{"formula": "4H-CSi", "case": "Cl-on-C substitution adjacent to a Ti-on-Si substitution, 4H, charge +1, S=1, C_k and Si_k sites, nearly Cs-symmetric", "xc": "HSE06", "remark": "the ground state is unsure", "sum of C atomic spin populations [electrons]": 0.35, "sum of Cl atomic spin populations [electrons]": 0.05, "sum of Si atomic spin populations [electrons]": 0.83, "sum of Ti atomic spin populations [electrons]": 0.77}